DFT results

TiAlN2 (I41/amd), Ga migration by the vacancy mechanism, an ordered alloy, on N's site, paired with a vacancy of N; RPBE on r²SCAN geometries (remark: the same calculation in r2SCAN missed its lab check; diffusion in real samples may be far faster); equilibrium-vacancy diffusion activation energy with the chemical potential set by N2 5.53 eV
amorphous In-Zn mixed oxide with a molar In-to-Zn ratio of 2:1, O atom (bonded to 2 In and 2 Zn; to 2 In and 1 Zn without the defect; 3.54 Å from the defect) at interstitial H (charge +1; as a hydroxyl; nearest metals Zn at 2.4 Å, In at 2.6 Å, In at 2.8 Å, In at 2.8 Å and In at 3.4 Å); r²SCAN (remark: not checked against measurements; a learned potential made the glass; includes a lasting rearrangement of the glass; without the cell's charged background, about 0.2 eV higher per unit of positive charge; with the core hole its sign may differ); initial-state O 1s core-level binding energy shift relative to the O average in the defect-free film -0.24 eV; initial-state chemical shift of the O 1s XPS binding energy from the same atom's defect-free value 0.45 eV
beta-Ga2O3 (C2/m), Li_Ga-Zr_Ga complex, charge 0, spin 1/2, on the Ga site with 4 O at a mean 1.84 Å and the Ga site with 6 O at a mean 2.00 Å, about C1 symmetry, nucleus: Ga with 4 O at 1.81 to 1.89 Å, 1.89 Å from the atom with the most spin; HSE; CQ(⁶⁹Ga) -24.0 MHz; asymmetry parameter of the electric-field-gradient (EFG) tensor 0.77; spin-up minus spin-down electron count in the atom's Voronoi cell -0.006 electrons; Ns↑ − Ns↓ in the atom's PAW sphere -0.005 electrons; site-projected net spin of p character (PAW sphere) -0.010 electrons; integrated d spin density inside the atomic PAW sphere 0.005 electrons
monoclinic HfO2 (P21/c), La on Hf's site next to Zr on Hf's site, charge +2, spin 3/2, about C1 symmetry, nucleus: O with 3 Hf at 2.13 to 2.28 Å and 1 O at 2.37 Å, with the most spin; r²SCAN on HSE06 geometries (remark: in a test radical the isotropic part was over 25% off the all-electron value); Fermi contact hyperfine coupling a_iso of ¹⁷O -27.2 MHz; ¹⁷O anisotropic HFCC A_aniso (A∥ = A_iso + 2A_aniso) -34.2 MHz
cubic SiC (F-43m), B_i at the C-terminated core of the Lomer dislocation, Burgers vector 1/2⟨110⟩, line along ⟨110⟩, glide plane (001), core structure: 5/7 ring, one defect per 12.3 Å of line; HSE06 on r²SCAN geometries (remark: not checked against measurements; the crystal between the cell's cores is strongly sheared); most stable charge state at the dislocation core with the Fermi level at mid-gap 1 e; equilibrium charge state q in the bulk for EF = E_VBM + Eg/2 3 e; +3/+2 charge-state transition energy in the bulk crystal, away from the dislocation, referenced to the bulk valence band edge 1.39 eV; +2/+1 charge-state transition energy in the bulk crystal, away from the dislocation, referenced to the bulk valence band edge 1.58 eV
the reaction SiCl3CH3* → SiCl2CH3* + Cl* on Si/Ti-terminated C54-TiSi2(131) (axes a < b < c); optB88-vdW//rev-vdW-DF2 (remark: not checked against measurements); reaction energy relative to isolated adsorbed species, without coadsorbate interactions -2.12 eV
α-Al2O3 (R-3c), N_O-Zr_Al complex, charge -1, spin 1/2, about C1 symmetry, nucleus: Zr with 1 N at 2.06 Å and 5 O at 2.07 to 2.22 Å, part of the defect and with the most spin; DD-PBE0 on HSE06 geometries (remark: hardly checked against measurements for such a metal; much of the isotropic part may be the PAW potential's error; the isotropic part is numerically unsure by about 3 MHz; the orbital term is left out, and may be large; the isotropic part lacks core polarization); isotropic component of the ⁹¹Zr hyperfine tensor 163 MHz
NH2/NH-terminated β-Si3N4(0001) (6.0 and 6.0 nm⁻², respectively), reaction N-InMe2* + N2H4 → N-InMe(NHNH2)* + CH4 (co-reactant's ligand exchange; following N-H* + InMe3 → N-InMe2* + CH4; the grafted In is bonded to one N and two NH2 of the surface), 1.50 nm² cell; HSE06-D3(BJ)//r²SCAN+rVV10 with a ωB97M-V cluster correction (remark: r2SCAN+rVV10 missed its lab check on barriers); transition-state energy relative to the separated reactants 0.92 eV; E(TS) − E(adsorbed products) 1.57 eV
CdSe (P63mc), wurtzite structure, in tension along [10-10], other stresses relaxed; RPBE (remark: not checked against measurements); engineering strain corresponding to the ideal tensile strength 14.4 %
wurtzite GaN, As_N-Mn_Ga complex, charge +1, spin 3/2, about Cs symmetry, nucleus: Ga with 4 N at 1.93 to 1.95 Å, 3.29 Å from the atom with the most spin, mean of 2 alike; PBEsol on HSE06 geometries (remark: the isotropic part lacks core polarization); Fermi contact term for ⁶⁹Ga 25.9 MHz; b(⁶⁹Ga) (axial hf term, A∥ = a + 2b) 1.75 MHz
dissociation of adsorbed SiH3Cl into adsorbed SiH2Cl and adsorbed H on the Si-terminated (011) surface of PtSi (b < a < c setting) precovered with 15.8 Si per nm², 1.58 nm² cell; rev-vdW-DF2 (remark: not checked against measurements; the surface itself rearranges; the layer rearranges into a lower form than its reference; an adsorbed state may be short-lived; the search may have missed a lower arrangement of the layer); reaction energy relative to isolated adsorbed species, without coadsorbate interactions -1.21 eV
Nb_Co in FM Co(0001) (site depth 1.9 Å); r²SCAN+rVV10 on rescaled rev-vdW-DF2 geometries (remark: the same calculation in rev-vdW-DF2 missed its lab check on pure metals); E_sub (Nb from Nb(s), Co to FM Co(s)) 0.64 eV; E_seg (vs. equivalent site 4.0 Å deep, negative when this site is preferred) -0.05 eV
cubic W (Im-3m), kink in the [001]-directed step bounding the (110) terrace, unreconstructed, from the vicinal (14 7 -1) surface with kinks 11.0 Å apart and terraces 6.7 Å wide; r²SCAN+rVV10 on rescaled PBEsol geometries (remark: this method missed its lab check; not converged with the slab's thickness or the k-mesh; negative in at least one functional, perhaps from numerical error or the kinks' interaction); kink creation energy -10 meV
TiN(100) with one Ti at 4.2 Å depth replaced by Hf; r²SCAN+rVV10 on rescaled rev-vdW-DF2 geometries (remark: the same calculation in rev-vdW-DF2 missed its lab check on pure metals); energy to replace one titanium atom with hafnium using the elemental solids as reservoirs 0.22 eV
16-formula-unit cell of α-PbO2-phase TiO2 containing 1 La and 1 V in place of Ti atoms, lowest arrangement found, stress-free; HSE06 on r²SCAN+rVV10 geometries (remark: the same calculation in r2SCAN+rVV10 missed its lab check; the rutile cell is partly reconstructed; the rutile cell can't hold a distortion that may lower it; the α-PbO2-type cell is partly reconstructed; these methods wrongly put other TiO2 phases below rutile; the α-PbO2-type cell's phonons weren't tested); E_rel (rutile reference) -32.2 meV per formula unit
atomic Cl on the Rh(110) surface, 1.6 Cl atoms/nm², most stable site; rev-vdW-DF2 (remark: this method missed its lab check on pure metals); chemisorption energy of Cl relative to HCl(g) − ½ H2(g), negative if exothermic -1.43 eV